Compound & System & Functional & Remark & Result \\
\hline
Sn on Ta's site in amorphous Ta4N & mean over sites & RPBE on r2SCAN geometries & not checked against measurements; a learned potential made the glass & substitution energy with bulk Sn and bulk Ta as reference states 1.38 eV \\
single niobium solute atom on a substitutional site 0.7 Å below the (10-10) surface of ruthenium & - & rev-vdW-DF2 & this method missed its lab check on pure metals & Nb_Ru defect formation energy with chemical potentials from solid Nb and solid Ru -1.06 eV; energy change on moving the impurity to this site from an equivalent site 4.6 Å below the surface -0.46 eV \\
one Zr atom in W(110) (substitutional site, top surface layer) & - & r2SCAN+rVV10 on rescaled rev-vdW-DF2 geometries & the same calculation in rev-vdW-DF2 missed its lab check on pure metals & Zr_W defect formation energy with chemical potentials from solid Zr and solid W -1.26 eV; energy change on moving the impurity to this site from an equivalent site 4.4 Å below the surface -1.30 eV \\
Ti at an W site in a-W$_{39}$Si$_{23}$N$_{38}$ & average over sites & r²SCAN & not checked against measurements; a learned potential made the glass & substitution energy with bulk Ti and bulk W as reference states -2.16 eV \\
V at an Ni site in a-Ni$_{50}$Ta$_{50}$ & average over sites & RPBE on r2SCAN geometries & not checked against measurements; a learned potential made the glass; only 2 sites gave a value & substitution energy with bulk V and bulk Ni as reference states 0.66 eV \\
single niobium solute atom on a substitutional site 1.2 Å below the (110) surface of copper & - & RPBE on rescaled rev-vdW-DF2 geometries & the same calculation in rev-vdW-DF2 missed its lab check on pure metals & Nb_Cu defect formation energy with chemical potentials from solid Nb and solid Cu 1.11 eV; energy change on moving the impurity to this site from an equivalent site 3.7 Å below the surface -0.04 eV \\
Pd substituting for one Co atom at a depth of 4.1 Å in Al/Co-terminated CoAl(110) & - & BEEF-vdW on rescaled rev-vdW-DF2 geometries & the same calculation in rev-vdW-DF2 missed its lab check on pure metals & reaction energy for substituting Pd for Co, consuming solid Pd and forming ferromagnetic solid Co -0.04 eV \\
Br in place of one Si atom 3.8 Å below the Co/Si-terminated CoSi2(110) surface & - & RPBE on rescaled rev-vdW-DF2 geometries & the same calculation in rev-vdW-DF2 missed its lab check on pure metals & substitution energy of Br for Si (Br referenced to gas-phase HBr minus ½ H$_{2}$, Si to solid Si) 3.75 eV \\
single rhodium solute atom on a substitutional site 4.6 Å below the (110) surface of tantalum & - & r2SCAN+rVV10 on rescaled rev-vdW-DF2 geometries & the same calculation in rev-vdW-DF2 missed its lab check on pure metals & Rh_Ta defect formation energy with chemical potentials from solid Rh and solid Ta -1.43 eV \\
single Hf-for-Si substitution 5.1 Å under the mixed Si–Ti termination of Ti$_{5}$Si$_{3}$(0001) & - & BEEF-vdW on rescaled rev-vdW-DF2 geometries & the same calculation in rev-vdW-DF2 missed its lab check on pure metals & Hf_Si defect formation energy with chemical potentials from solid Hf and solid Si 3.87 eV \\
Ag_Sc in ScSi(010) (Sc-terminated, top-plane site) & lattice parameters c < a < b & RPBE on rescaled rev-vdW-DF2 geometries & the same calculation in rev-vdW-DF2 missed its lab check on pure metals & Ag_Sc defect formation energy with chemical potentials from solid Ag and solid Sc 1.74 eV; energy change on moving the impurity to this site from an equivalent site 4.8 Å below the surface -0.66 eV \\
Sb on Ti's site in amorphous Ti38B25N37 & mean over sites & r²SCAN & not checked against measurements; a learned potential made the glass & substitution energy with bulk Sb and bulk Ti as reference states 5.32 eV \\
Mg substituting for one Ti atom at a depth of 0.8 Å in Si/Ti-terminated TiSi(210) & lattice constants b < c < a & rev-vdW-DF2 & this method missed its lab check on pure metals & Mg_Ti defect formation energy with chemical potentials from solid Mg and solid Ti 1.34 eV; energy change on moving the impurity to this site from an equivalent site 5.1 Å below the surface -0.96 eV \\
K at an W site in a-WSi$_{2}$ & average over sites & RPBE on r2SCAN geometries & not checked against measurements; a learned potential made the glass & substitution energy with bulk K and bulk W as reference states 4.07 eV \\
P on one Ti site 0.2 Å below the TiN(100) surface & structural relaxation displaces phosphorus from the site & r2SCAN+rVV10 on rescaled rev-vdW-DF2 geometries & the same calculation in rev-vdW-DF2 missed its lab check on pure metals & substitution energy E$_{sub}$ with PH$_{3}$ gas minus 3/2 H$_{2}$ as the P reservoir and solid Ti as the Ti reservoir 3.78 eV; energy change on moving the impurity to this site from an equivalent site 4.2 Å below the surface -2.49 eV \\
substitutional Pd at a lattice site 2.3 Å below the stepped Mo(321) surface & - & rev-vdW-DF2 & this method missed its lab check on pure metals & Pd_Mo defect formation energy with chemical potentials from solid Pd and solid Mo 1.13 eV; energy change on moving the impurity to this site from an equivalent site 4.0 Å below the surface 0.35 eV \\
Zr at an Ti site in a-Ti$_{35}$Al$_{15}$N$_{50}$ & average over sites & RPBE on r2SCAN geometries & not checked against measurements; a learned potential made the glass & substitution energy with bulk Zr and bulk Ti as reference states -0.02 eV \\
B at an Ta site in a-Ni$_{50}$Ta$_{50}$ & average over sites & RPBE on r2SCAN geometries & not checked against measurements; a learned potential made the glass; only 2 sites gave a value & substitution energy with bulk B and bulk Ta as reference states 0.17 eV \\
Hf at an Ru site in a-Ru$_{46}$W$_{28}$N$_{26}$ & average over sites & RPBE on r2SCAN geometries & not checked against measurements; a learned potential made the glass; the glass settled further at some sites; only 2 sites gave a value & substitution energy with bulk Hf and bulk Ru as reference states -1.60 eV \\
Mg at an Ru site in a-Ru$_{72}$B$_{28}$ & average over sites & r²SCAN & not checked against measurements; a learned potential made the glass & substitution energy with bulk Mg and bulk Ru as reference states -0.14 eV \\
Si/Ti-terminated C54-TiSi$_{2}$(131) with one Si atom 2.8 Å below the surface replaced by I & lattice parameters a < b < c & r2SCAN+rVV10 on rescaled rev-vdW-DF2 geometries & the same calculation in rev-vdW-DF2 missed its lab check on pure metals & substitution energy of I for Si (I referenced to gas-phase HI minus ½ H$_{2}$, Si to solid Si) 2.44 eV; energy change on moving the impurity to this site from an equivalent site 4.6 Å below the surface 0.09 eV \\
Na at an W site in a-W$_{39}$Si$_{23}$N$_{38}$ & average over sites & r²SCAN & not checked against measurements; a learned potential made the glass & substitution energy with bulk Na and bulk W as reference states 0.64 eV \\
Ge at an Ru site in a-Ru$_{50}$Zr$_{50}$ & average over sites & PBEsol on r2SCAN geometries & not checked against measurements; a learned potential made the glass & substitution energy with bulk Ge and bulk Ru as reference states -0.96 eV \\
Si-doped ferromagnetic Ni(100) (one Ni site substituted, 1.7 Å below the surface) & - & RPBE on rescaled rev-vdW-DF2 geometries & the same calculation in rev-vdW-DF2 missed its lab check on pure metals & reaction energy for substituting Si for Ni, consuming solid Si and forming ferromagnetic solid Ni -1.48 eV; energy change on moving the impurity to this site from an equivalent site 5.2 Å below the surface 0.02 eV \\
Nb replacing one Si atom at a depth of 3.5 Å in Ni-terminated δ-Ni$_{2}$Si(100) & cell edges b₀ < a₀ < c₀ & rev-vdW-DF2 & this method missed its lab check on pure metals; the clean slab may be magnetic; metastable, as a structure with a displaced host atom lies lower & Nb_Si defect formation energy with chemical potentials from solid Nb and solid Si 1.76 eV \\
Be on Ta's site in amorphous Ta40W35Si25 & mean over sites & r²SCAN & not checked against measurements; a learned potential made the glass; only 2 sites gave a value & substitution energy with bulk Be and bulk Ta as reference states 1.09 eV \\